Calculated properties

an O vacancy with added N near the interface of amorphous SiO2 on amorphous InGaZnO4 (model 2) (0.5 Å into the amorphous InGaZnO4 from interface 2) was studied in HISS (remark: one site in one model; a metastable level in HSE06; includes a wider rearrangement of the stack; the same calculation in HSE06 missed its lab check), where its transition level above valence band of amorphous InGaZnO4 (+2/+1) equals 2.19 eV.